Relaxed structures from a DFT study of these cases:
- As on Ga's site with added H near the interface of Al2O3 on cation-terminated In0.5Ga0.5As(001)
- As on Ga's site near the interface of Al2O3 on cation-terminated In0.5Ga0.5As(001)

They can include metastable forms and reference structures, such as a clean host or a free molecule. Learned potentials proposed many of the starting structures, and made any amorphous part.

A periodic cell (Al58As49Ga27H3In28O98, charge +1), relaxed in r2SCAN:
263
Lattice="11.849 0 0 0 11.7451 0 0.4268 0.5867 31.418" pbc="T T T"
In 6.545 5.622 0.039
In 0.492 0.085 0.117
Ga 9.085 3.105 0.087
O 7.912 10.612 0.136
Ga 2.685 3.295 0.245
In 11.447 6.597 0.312
In 6.15 0.06 0.454
Ga 2.933 9.163 0.892
Ga 8.994 9.275 0.861
As 4.4 4.733 1.514
As 7.662 1.804 1.667
As 10.265 4.684 1.651
As 1.712 1.669 1.841
As 7.556 7.467 1.753
As 1.571 7.461 1.852
As 10.567 10.769 1.91
As 4.454 10.629 2.018
In 0.068 3.217 3.129
In 5.945 3.27 3.087
Ga 9.043 0.368 3.242
Ga 3.132 6.074 3.203
Ga 8.909 6.064 3.243
In 6.029 8.963 3.299
In 0.107 9.107 3.344
Ga 3.039 0.346 3.408
As 1.716 4.627 4.64
As 7.665 10.539 4.637
As 4.491 1.798 4.726
As 10.339 1.839 4.724
As 7.549 4.63 4.697
As 4.365 7.588 4.739
As 10.322 7.554 4.681
As 1.717 10.547 4.802
In 6.066 0.249 6.144
In 0.129 6.12 6.128
Ga 8.99 9.064 6.135
In 11.921 0.311 6.175
Ga 3.069 3.214 6.165
Ga 8.955 3.234 6.189
In 6.015 6.141 6.181
Ga 3.058 9.079 6.236
As 7.629 1.733 7.643
As 1.703 1.756 7.639
As 4.42 4.672 7.639
As 10.357 4.687 7.63
As 1.683 7.596 7.649
As 7.618 7.633 7.632
As 10.342 10.531 7.607
As 4.445 10.562 7.644
Ga 8.991 0.246 9.078
Ga 3.06 0.279 9.099
In 6.035 3.219 9.1
In 11.938 3.205 9.114
Ga 3.068 6.136 9.087
Ga 9.011 6.173 9.085
In 6.018 9.09 9.12
In 11.923 9.073 9.101
As 7.647 4.711 10.55
As 4.442 1.747 10.559
As 10.367 1.674 10.559
As 1.685 4.712 10.554
As 4.432 7.581 10.565
As 10.348 7.617 10.609
As 1.672 10.548 10.557
As 7.621 10.564 10.574
In 6.063 0.322 12.047
Ga 3.069 3.243 11.962
Ga 9.016 3.196 11.954
Ga 3.021 9.039 11.974
Ga 8.953 9.091 12.044
In 6.103 6.204 12.062
In 11.987 6.172 12.082
In 11.922 11.955 12.098
As 1.733 1.765 13.419
As 10.413 4.579 13.44
As 4.444 4.717 13.432
As 4.441 10.48 13.371
As 7.649 1.842 13.506
As 1.676 7.69 13.592
As 7.673 7.653 13.61
As 10.274 10.498 13.58
Ga 3.058 11.93 14.741
Ga 9.118 6.039 14.911
Ga 3.146 6.192 14.914
Ga 8.969 0.349 14.977
In 12.026 3.179 14.972
In 5.957 3.254 14.954
In 5.992 9.179 15.008
In 11.699 8.907 15.139
As 1.517 10.7 16.217
As 4.48 1.521 16.263
As 1.895 4.643 16.35
As 7.625 4.714 16.395
As 10.466 1.672 16.46
As 4.489 7.63 16.525
As 7.28 11.006 16.478
As 10.255 7.285 16.657
Ga 2.701 9.031 17.48
Ga 3.106 2.932 17.6
Ga 9.109 3.25 17.729
In 6.666 6.714 17.789
In 0.387 6.022 17.911
As 8.671 9.579 17.88
In 0.462 0.546 18.074
O 1.423 7.849 18.205
In 6.074 1.038 18.351
O 7.375 8.544 18.523
O 1.658 2.228 18.634
O 8.042 2.038 18.701
H 9.965 4.13 18.702
O 4.476 3.262 18.876
H 5.491 9.455 19.149
O 2.533 9.996 19.129
O 8.436 10.664 19.422
O 4.153 0.707 19.579
O 3.54 5.852 19.578
O 0.727 4.816 19.723
Al 4.881 4.794 19.696
Al 1.087 8.682 19.708
O 6.227 6.006 19.752
O 11.326 9.474 19.897
O 5.437 10.046 19.92
O 11.552 11.946 20.005
Al 1.215 3.151 20.058
Al 3.717 10.838 20.121
Al 10.141 10.835 20.211
Al 8.249 1.769 20.429
O 6.501 1.441 20.625
Al 4.402 2.23 20.582
O 11.865 7.251 20.566
Al 7.176 9.981 20.619
O 11.538 2.668 20.834
Al 3.175 6.774 20.95
O 2.34 8.293 20.964
O 2.741 3.123 21.095
O 5.38 3.78 21.078
O 9.443 0.65 21.184
Al 0.438 5.716 21.195
O 8.626 3.312 21.344
Al 6.258 6.817 21.354
O 7.191 8.346 21.384
Al 10.919 8.509 21.435
O 9.475 9.742 21.536
Al 11.44 1.001 21.691
O 3.087 10.683 21.817
Al 10.359 3.435 21.936
Al 6.926 3.825 21.95
O 2.09 5.73 21.997
O 4.596 6.933 21.984
O 7.198 11.13 21.986
O 4.396 1.19 22.137
O 10.969 5.068 22.216
Al 6.118 0.807 22.397
O 1.293 1.061 22.365
O 6.993 5.553 22.385
Al 2.833 4.153 22.55
O 9.869 7.487 22.512
Al 2.16 9.247 22.476
O 0.343 9.117 22.552
Al 8.461 8.576 22.683
Al 2.91 0.451 22.802
Al 9.037 11.329 22.808
O 10.927 11.463 22.974
O 6.713 2.489 23.053
O 10.963 2.343 23.212
O 4.178 4.723 23.532
Al 10.267 6.121 23.545
O 1.475 3.79 23.654
Al 3.827 6.574 23.732
O 2.913 8.12 23.652
Al 1.047 2.068 23.841
O 8.84 1.032 23.882
O 8.7 9.912 23.868
Al 11.85 10.278 23.874
O 7.601 7.692 23.986
Al 7.238 6.007 24.107
O 1.815 10.347 24.125
O 8.95 5.192 24.247
O 2.793 1.372 24.335
O 6.177 12.145 24.281
Al 7.34 1.701 24.477
O 11.755 6.419 24.477
O 5.286 6.736 24.725
Al 1.135 5.156 24.797
Al 10.264 1.637 24.89
Al 2.433 8.989 25.128
O 12.056 1.384 25.208
Al 4.974 4.687 25.203
O 6.756 4.683 25.163
O 2.685 5.861 25.2
Al 8.198 8.917 25.241
O 11.067 9.576 25.284
O 6.367 9.527 25.424
O 9.518 7.562 25.608
Al 8.529 4.102 25.694
O 10.246 3.336 25.774
Al 11.425 7.801 25.78
Al 6.067 11.22 25.802
Al 3.693 1.476 25.874
O 7.857 2.455 25.928
O 4.583 3.056 25.92
Al 5.423 8.124 25.897
O 1.285 8.294 26.243
O 3.762 8.704 26.234
O 1.026 4.299 26.339
O 9.74 12.215 26.261
O 4.558 11.795 26.466
Al 10.294 10.499 26.747
Al 0.732 1.026 26.834
O 8.61 9.68 26.799
O 4.527 5.362 26.903
Al 2.634 5.07 27.042
O 2.384 1.481 27.1
Al 11.402 3.643 27.116
O 11.166 6.536 27.088
Al 9.401 6.618 27.097
O 6.589 7.432 27.079
O 12.098 11.162 27.106
O 8.686 5.029 27.226
O 6.935 12.029 27.166
Al 8.444 1.257 27.344
Al 2.632 8.066 27.63
Al 4.862 3.655 27.714
O 11.535 2.032 27.863
O 1.938 6.421 27.986
Al 7.641 8.797 28.113
O 3.115 3.78 28.209
Al 5.597 6.323 28.15
O 10.856 9.399 28.224
Al 5.445 12.084 28.347
O 4.921 2.063 28.402
O 8.649 2.654 28.459
O 6.236 4.612 28.483
Al 12.133 6.168 28.489
O 8.881 7.424 28.512
O 4.18 7.534 28.453
O 6.074 9.676 28.473
Al 0.399 10.359 28.642
Al 3.089 1.924 28.747
Al 7.97 4.214 28.719
O 11.746 4.459 28.709
O 1.999 9.495 28.707
O 9.267 12.042 28.808
O 3.737 11.875 29.12
Al 10.653 1.298 29.259
Al 10.021 8.444 29.496
Al 5.209 8.544 29.472
O 8.471 9.484 29.565
O 6.229 7.109 29.748
O 11.464 7.16 29.71
Al 3.056 10.459 29.784
Al 8.11 11.152 29.8
O 11.792 11.697 29.758
O 6.548 12.016 29.817
O 1.714 2.084 29.896
Al 0.641 3.493 30.038
O 8.325 4.729 30.424
O 10.885 2.622 30.549
O 4.202 9.369 30.616
H 4.129 3.214 30.677
O 1.507 4.616 31.058
O 10.492 8.805 31.204
O 2.172 10.771 31.265

A periodic cell (Al58As49Ga27H3In28O98, net moment 1 μB), relaxed in r2SCAN:
263
Lattice="11.849 0 0 0 11.7451 0 0.4268 0.5867 31.418" pbc="T T T"
In 6.539 5.636 0.02
In 0.471 0.117 0.064
Ga 9.105 3.144 0.105
O 7.891 10.602 0.142
Ga 2.676 3.313 0.24
In 11.446 6.607 0.274
In 6.145 0.065 0.47
Ga 2.919 9.168 0.861
Ga 8.988 9.279 0.857
As 4.404 4.738 1.505
As 7.669 1.812 1.658
As 10.277 4.71 1.659
As 7.553 7.464 1.743
As 1.703 1.663 1.821
As 1.569 7.458 1.824
As 10.57 10.777 1.883
As 4.441 10.62 2.008
In 0.069 3.21 3.114
In 5.944 3.267 3.07
Ga 9.043 0.36 3.219
Ga 3.13 6.072 3.18
Ga 8.904 6.067 3.236
In 6.019 8.952 3.281
In 0.105 9.107 3.307
Ga 3.026 0.34 3.389
As 1.721 4.618 4.616
As 7.668 10.523 4.609
As 4.49 1.785 4.7
As 10.338 1.825 4.706
As 7.548 4.617 4.682
As 4.362 7.573 4.725
As 10.326 7.556 4.655
As 1.712 10.532 4.782
In 6.064 0.226 6.108
Ga 3.067 3.195 6.139
In 0.126 6.109 6.09
Ga 8.992 9.053 6.112
In 11.914 0.289 6.154
Ga 8.947 3.211 6.169
In 6.005 6.116 6.164
Ga 3.052 9.061 6.214
As 1.705 1.73 7.607
As 7.621 1.7 7.617
As 4.414 4.64 7.622
As 10.365 4.664 7.585
As 1.675 7.573 7.621
As 7.625 7.605 7.594
As 4.452 10.536 7.609
As 10.341 10.511 7.595
Ga 9.012 6.133 9.039
Ga 3.068 0.248 9.061
Ga 8.986 0.223 9.065
In 6.014 3.163 9.083
In 11.939 3.183 9.074
Ga 3.048 6.103 9.059
In 11.922 9.043 9.085
In 6.026 9.057 9.079
As 10.367 1.671 10.525
As 7.662 4.646 10.488
As 1.682 4.665 10.536
As 4.438 7.537 10.504
As 1.699 10.515 10.515
As 7.618 10.522 10.543
As 4.42 1.698 10.555
As 10.352 7.553 10.566
Ga 3.055 8.998 11.926
In 6.056 0.266 12.03
Ga 3.04 3.19 11.974
Ga 9.007 3.164 11.954
In 6.078 6.103 11.967
Ga 8.961 9.026 11.99
In 11.96 11.96 12.022
In 11.965 6.102 12.067
As 4.488 4.611 13.408
As 4.44 10.432 13.361
As 10.323 10.473 13.432
As 1.669 1.769 13.469
As 7.646 1.781 13.477
As 10.356 4.576 13.478
As 1.723 7.611 13.495
As 7.615 7.557 13.491
Ga 3.052 11.905 14.713
Ga 3.191 6.13 14.832
Ga 8.994 6.046 14.926
In 6.005 9.043 14.943
Ga 8.967 11.963 14.877
In 6.006 3.186 14.996
In 11.773 8.919 14.97
In 11.834 3.097 15.065
As 1.982 4.454 16.214
As 1.557 10.645 16.17
As 4.561 1.354 16.261
As 7.571 10.59 16.363
As 10.354 1.487 16.529
As 7.656 4.546 16.513
As 10.412 7.251 16.503
As 4.477 7.525 16.463
As 9.639 9.466 17.122
Ga 2.826 9.067 17.463
Ga 3.143 2.729 17.617
In 6.593 6.546 17.81
Ga 8.848 2.772 17.971
In 0.46 0.394 18.072
In 1.54 5.855 18.244
O 1.492 7.895 18.163
In 5.959 0.349 18.296
O 7.375 8.265 18.424
O 1.616 2.131 18.584
O 7.832 1.386 18.941
O 4.33 3.345 18.932
H 8.288 11.447 19
H 9.556 3.608 19.064
O 2.652 10.015 19.098
O 3.336 6.017 19.527
O 8.495 10.601 19.456
O 4.222 0.736 19.608
O 5.597 10.286 19.641
Al 1.162 8.7 19.691
Al 7.12 9.347 19.723
O 0.776 4.677 19.785
Al 4.626 4.846 19.764
O 6.058 5.882 19.787
O 11.405 9.392 19.853
O 11.649 11.838 20.02
Al 1.166 2.975 20.079
Al 3.898 10.798 20.118
Al 10.198 10.741 20.219
Al 4.367 2.269 20.595
O 12.02 7.181 20.614
Al 8.008 1.521 20.788
O 11.48 2.583 20.833
O 6.277 2.253 20.889
O 2.389 8.372 20.963
O 2.614 2.961 21.095
Al 3.148 6.845 21.059
O 9.6 0.607 21.207
Al 0.488 5.615 21.242
O 7.174 8.301 21.217
O 4.758 4.072 21.367
Al 6.24 6.764 21.352
Al 10.99 8.438 21.41
O 8.562 3.162 21.511
O 9.585 9.633 21.468
Al 11.426 0.943 21.701
O 3.179 10.683 21.814
Al 10.3 3.361 21.942
Al 6.723 3.736 21.916
O 2.164 5.686 22.003
O 4.6 6.94 22.002
O 7.349 11.986 21.961
O 4.313 1.253 22.195
O 10.966 5 22.19
O 1.262 0.984 22.421
Al 3.092 4.108 22.447
O 6.956 5.486 22.359
O 9.886 7.457 22.474
Al 8.469 8.631 22.51
O 0.37 9.16 22.532
Al 2.188 9.299 22.476
Al 5.986 1.127 22.645
Al 2.883 12.153 22.842
Al 8.985 11.553 22.853
O 10.873 11.516 23.107
O 11.023 2.381 23.251
O 6.518 2.744 23.369
Al 10.291 6.091 23.488
O 1.626 3.794 23.619
O 2.908 8.133 23.641
O 4.186 4.771 23.712
O 8.546 10.023 23.708
Al 1.073 2.113 23.823
Al 3.832 6.584 23.838
O 7.623 7.731 23.848
Al 11.849 10.3 23.858
O 8.832 1.236 23.98
Al 7.282 6.033 24.052
O 1.836 10.383 24.102
O 8.974 5.216 24.238
O 6.168 0.51 24.405
O 2.819 1.333 24.381
O 11.776 6.404 24.43
Al 7.323 1.836 24.632
Al 1.202 5.151 24.739
O 5.319 6.842 24.738
Al 10.33 1.706 24.903
Al 2.433 9.014 25.108
Al 8.194 8.972 25.118
O 12.11 1.491 25.247
Al 5.074 4.641 25.247
O 6.829 4.808 25.247
O 11.046 9.585 25.248
O 2.654 5.977 25.26
O 6.373 9.573 25.409
O 9.499 7.593 25.56
Al 8.564 4.173 25.713
Al 11.428 7.804 25.713
O 10.257 3.385 25.786
Al 3.719 1.472 25.904
Al 5.424 8.183 25.908
Al 6.095 11.25 25.869
O 4.67 3.025 25.976
O 7.84 2.561 26.101
O 1.272 8.338 26.218
O 3.756 8.776 26.227
O 9.768 0.521 26.277
O 1.058 4.331 26.313
O 4.587 11.809 26.562
O 8.612 9.722 26.714
Al 10.303 10.53 26.712
Al 0.761 1.072 26.853
O 4.563 5.366 26.9
Al 2.649 5.123 27.027
O 11.168 6.583 27.049
O 2.417 1.507 27.139
Al 11.44 3.686 27.095
Al 9.404 6.671 27.061
O 6.603 7.486 27.085
O 12.118 11.196 27.065
O 6.965 12.075 27.215
O 8.751 5.061 27.262
Al 8.48 1.293 27.375
Al 2.625 8.112 27.603
Al 4.888 3.673 27.746
O 11.569 2.09 27.876
O 1.945 6.469 27.988
Al 7.652 8.848 28.049
Al 5.63 6.341 28.127
O 3.133 3.826 28.212
O 10.843 9.466 28.216
Al 12.133 6.221 28.45
O 4.193 7.566 28.405
O 6.075 9.719 28.449
Al 5.435 12.115 28.372
O 4.938 2.103 28.481
O 6.299 4.622 28.475
O 8.888 7.477 28.474
O 8.846 2.675 28.551
Al 12.231 10.433 28.623
Al 8.045 4.228 28.725
O 11.769 4.512 28.692
O 1.98 9.54 28.688
Al 3.105 1.969 28.775
O 9.251 12.056 28.82
Al 10.563 1.436 29.23
O 3.732 11.916 29.165
Al 5.212 8.571 29.436
Al 10.015 8.487 29.468
O 8.457 9.51 29.533
O 6.208 7.121 29.745
O 11.457 7.199 29.679
O 11.762 11.79 29.718
Al 3.041 10.483 29.77
Al 8.095 11.168 29.8
O 6.538 12.035 29.842
O 1.734 2.145 29.92
Al 0.65 3.548 30.027
O 8.344 4.757 30.438
O 10.906 2.69 30.576
O 4.191 9.383 30.586
H 4.134 3.249 30.681
O 1.506 4.663 31.071
O 10.476 8.816 31.188
O 2.143 10.777 31.251

A periodic cell (Al58As49Ga27H3In28O98, net moment 1 μB), relaxed in r2SCAN:
263
Lattice="11.849 0 0 0 11.7451 0 0.4268 0.5867 31.418" pbc="T T T"
In 6.539 5.645 0.027
In 0.475 0.12 0.066
Ga 9.109 3.149 0.11
O 7.9 10.607 0.138
Ga 2.683 3.313 0.25
In 11.438 6.62 0.273
In 6.149 0.065 0.473
Ga 2.925 9.171 0.861
Ga 8.991 9.284 0.864
As 4.413 4.732 1.519
As 7.677 1.81 1.664
As 10.286 4.712 1.663
As 1.709 1.661 1.83
As 1.573 7.458 1.823
As 7.562 7.466 1.757
As 10.579 10.773 1.895
As 4.448 10.616 2.014
In 0.075 3.208 3.128
In 5.953 3.259 3.089
Ga 9.049 0.357 3.233
Ga 3.132 6.069 3.191
Ga 8.914 6.063 3.252
In 6.025 8.951 3.299
In 0.113 9.099 3.324
Ga 3.032 0.333 3.402
As 1.728 4.612 4.634
As 7.673 10.522 4.628
As 4.498 1.774 4.721
As 10.346 1.819 4.721
As 7.559 4.609 4.7
As 10.338 7.545 4.68
As 4.368 7.565 4.738
As 1.722 10.522 4.8
In 6.068 0.216 6.144
In 0.136 6.092 6.126
Ga 8.995 9.045 6.131
In 11.92 0.279 6.172
Ga 3.074 3.187 6.162
Ga 8.957 3.2 6.195
In 6.011 6.107 6.182
Ga 3.061 9.047 6.239
As 1.712 1.716 7.629
As 4.425 4.629 7.646
As 10.372 4.646 7.623
As 7.625 7.601 7.615
As 4.46 10.514 7.645
As 10.349 10.496 7.615
As 7.633 1.687 7.65
As 1.695 7.553 7.655
Ga 3.066 0.229 9.09
Ga 8.994 0.197 9.1
In 6.029 3.16 9.114
In 11.943 3.151 9.114
Ga 3.073 6.085 9.107
Ga 9.015 6.134 9.063
In 6.028 9.032 9.131
In 11.928 9.023 9.106
As 7.662 4.665 10.519
As 1.692 10.493 10.547
As 10.376 1.627 10.571
As 4.436 1.675 10.566
As 1.689 4.644 10.564
As 4.456 7.513 10.583
As 10.354 7.55 10.598
As 7.639 10.484 10.593
Ga 9.018 3.172 11.949
Ga 3.054 3.157 11.985
Ga 3.042 8.987 11.976
In 6.054 0.23 12.05
In 6.124 6.108 12.079
In 11.968 6.091 12.085
Ga 8.974 8.995 12.074
In 11.938 11.886 12.096
As 7.636 1.804 13.447
As 4.474 4.592 13.429
As 4.455 10.395 13.402
As 1.698 1.697 13.456
As 10.402 4.526 13.489
As 1.682 7.606 13.547
As 7.719 7.51 13.641
As 10.313 10.413 13.582
Ga 3.149 6.095 14.847
Ga 3.064 11.874 14.757
Ga 8.989 0.336 14.88
In 5.954 3.123 15.007
In 11.96 3.091 15.046
In 6.029 9.015 15.002
Ga 9.118 5.908 15.067
In 11.757 8.809 15.15
As 1.56 10.603 16.226
As 4.495 1.367 16.326
As 1.961 4.499 16.29
As 7.322 10.926 16.301
As 4.489 7.459 16.437
As 10.397 1.557 16.539
As 7.63 4.476 16.508
As 10.352 7.213 16.746
Ga 2.845 8.955 17.434
As 9.159 9.961 17.44
Ga 3.102 2.795 17.63
In 6.555 6.454 17.799
In 0.56 5.937 17.858
Ga 8.864 2.831 17.983
In 0.436 0.389 18.09
O 1.534 7.795 18.167
O 7.245 8.243 18.32
In 6.009 0.462 18.365
O 1.585 2.13 18.585
O 7.828 1.521 18.942
O 4.344 3.309 18.945
H 11.022 8.692 18.871
H 9.634 3.696 19.018
O 2.7 9.922 19.111
O 8.584 10.353 19.206
O 11.431 9.38 19.43
O 3.462 6.046 19.512
O 4.212 0.721 19.628
Al 1.311 8.683 19.644
O 0.691 4.743 19.68
Al 4.641 4.834 19.748
Al 7.096 9.29 19.656
O 5.636 10.305 19.66
O 6.156 5.781 19.806
Al 1.135 3.053 20.021
Al 3.932 10.778 20.109
O 11.681 11.688 20.089
Al 10.101 10.787 20.159
Al 4.327 2.275 20.589
O 11.948 7.256 20.578
Al 7.996 1.54 20.754
O 11.473 2.544 20.786
O 6.256 2.236 20.902
Al 3.2 6.812 21.004
O 2.385 8.326 21.003
O 9.565 0.558 21.14
O 2.569 3 21.067
Al 0.496 5.658 21.158
O 7.211 8.262 21.162
Al 6.25 6.732 21.336
O 9.678 9.54 21.345
O 4.751 4.061 21.372
O 8.57 3.156 21.492
Al 11.009 8.387 21.539
Al 11.444 0.914 21.673
O 3.204 10.677 21.81
Al 10.314 3.366 21.898
Al 6.699 3.746 21.9
O 2.146 5.697 21.95
O 4.622 6.96 22.014
O 7.349 12 21.952
O 10.982 5.017 22.141
O 4.291 1.279 22.201
O 1.26 0.968 22.425
Al 3.082 4.133 22.42
O 6.963 5.482 22.372
Al 8.472 8.616 22.466
O 0.396 9.249 22.461
Al 2.228 9.302 22.476
Al 5.976 1.156 22.619
O 9.902 7.457 22.555
Al 2.886 12.149 22.844
Al 8.959 11.61 22.86
O 10.843 11.533 23.084
O 11.026 2.401 23.226
O 6.509 2.765 23.361
Al 10.315 6.046 23.499
O 1.635 3.805 23.613
O 8.564 10.022 23.624
O 4.178 4.796 23.699
O 2.912 8.145 23.655
Al 1.079 2.125 23.806
Al 3.856 6.608 23.82
O 7.623 7.745 23.821
Al 11.864 10.354 23.843
O 8.826 1.277 23.972
Al 7.282 6.045 24.054
O 1.844 10.392 24.095
O 8.977 5.217 24.243
O 6.173 0.524 24.39
O 2.814 1.333 24.382
O 11.793 6.404 24.425
Al 7.307 1.864 24.627
Al 1.227 5.158 24.738
O 5.332 6.856 24.741
Al 10.331 1.738 24.893
Al 2.437 9.029 25.117
Al 8.206 8.987 25.078
O 12.108 1.499 25.228
Al 5.067 4.663 25.239
O 6.827 4.821 25.249
O 11.057 9.6 25.212
O 2.669 5.992 25.266
O 6.385 9.588 25.385
O 9.505 7.608 25.552
Al 8.56 4.184 25.719
Al 11.431 7.815 25.706
O 10.262 3.404 25.784
Al 3.721 1.486 25.899
Al 5.433 8.203 25.906
Al 6.099 11.265 25.857
O 4.67 3.041 25.965
O 7.839 2.574 26.097
O 1.271 8.353 26.219
O 3.763 8.794 26.23
O 9.771 0.538 26.258
O 1.067 4.34 26.312
O 4.591 11.821 26.55
O 8.621 9.743 26.676
Al 10.311 10.548 26.693
Al 0.765 1.087 26.837
O 4.57 5.379 26.901
Al 2.658 5.136 27.03
O 11.172 6.591 27.041
O 12.123 11.209 27.047
O 2.42 1.519 27.133
Al 11.446 3.703 27.095
Al 9.406 6.685 27.052
O 6.609 7.503 27.08
O 6.971 12.085 27.205
O 8.753 5.076 27.263
Al 8.485 1.307 27.368
Al 2.634 8.122 27.607
Al 4.895 3.684 27.74
O 11.572 2.101 27.863
O 1.948 6.482 27.988
Al 7.659 8.873 28.025
Al 5.638 6.354 28.126
O 3.141 3.836 28.211
O 10.848 9.48 28.195
Al 12.136 6.234 28.446
O 4.201 7.577 28.404
O 6.075 9.734 28.429
Al 5.443 12.121 28.367
O 4.944 2.11 28.467
O 8.846 2.69 28.541
O 6.304 4.634 28.475
O 8.892 7.5 28.459
Al 0.39 10.445 28.607
Al 8.049 4.241 28.729
O 11.777 4.524 28.693
O 1.986 9.554 28.682
Al 3.11 1.979 28.771
O 9.262 12.072 28.81
Al 10.579 1.444 29.225
O 3.738 11.926 29.158
Al 5.223 8.585 29.43
Al 10.017 8.506 29.456
O 8.462 9.535 29.507
O 6.217 7.135 29.745
O 11.46 7.217 29.672
O 11.772 11.796 29.709
Al 3.047 10.495 29.769
Al 8.107 11.188 29.797
O 6.547 12.047 29.838
O 1.737 2.151 29.914
Al 0.659 3.557 30.03
O 8.349 4.766 30.441
O 10.912 2.697 30.57
O 4.201 9.395 30.581
H 4.137 3.246 30.685
O 1.516 4.665 31.077
O 10.468 8.828 31.179
O 2.151 10.783 31.251
